Calculated properties

Calculations on a (1 0 1) slab of lithium mercury tin selenide Li2HgSnSe4 [I-42m, #121] with DFT-r2SCAN yield an ionization energy of 5.3 eV.